Simulation summary

According to r2SCAN+rVV10, C8H10N4NiO6 in P21/c has an average Bader volume per Ni atom of 9.0 Å³, an average Bader volume per C atom of 8.2 Å³, an average Bader volume per O atom of 16.3 Å³, an average Bader volume per N atom of 13.8 Å³ and an average Bader volume per H atom of 3.5 Å³. At the r2SCAN+rVV10 level, RbAg2AsSe4 in I222 shows an average Bader volume per Rb atom of 26.1 Å³, an average Bader volume per Ag atom of 23.4 Å³, an average Bader volume per As atom of 17.5 Å³ and an average Bader volume per Se atom of 32.1 Å³. At the r²SCAN level, magnesium zirconium trioxide in R-3 shows an average Bader volume per Mg atom of 4.9 Å³, an average Bader volume per Zr atom of 10.2 Å³ and an average Bader volume per O atom of 14.3 Å³. According to r²SCAN, CoPd2Pt8 in C2/m has an average Bader volume per Co atom of 9.6 Å³, an average Bader volume per Pd atom of 13.9 Å³ and an average Bader volume per Pt atom of 15.9 Å³. According to r²SCAN, Ba2Zn2GeSi in P4mm has an average Bader volume per Ba atom of 30.1 Å³, an average Bader volume per Zn atom of 16.7 Å³, an average Bader volume per Ge atom of 31.7 Å³ and an average Bader volume per Si atom of 31.2 Å³. According to r²SCAN, Cm4VO4Se4 in C2/m has a mean atomic basin volume of curium from Bader analysis of 18.3 Å³, an average Bader volume per V atom of 9.0 Å³, an average Bader volume per O atom of 11.8 Å³ and an average Bader volume per Se atom of 33.1 Å³. At the r²SCAN level, Zr5CSb3 in P63/mcm shows an average Bader volume per Zr atom of 15.4 Å³, an average Bader volume per C atom of 14.2 Å³ and an average Bader volume per Sb atom of 29.4 Å³. At the r²SCAN level, Ba2Pt6SnAs in C2/m shows an average Bader volume per Ba atom of 26.0 Å³, an average Bader volume per Pt atom of 23.5 Å³, an average Bader volume per Sn atom of 19.7 Å³ and an average Bader volume per As atom of 17.1 Å³.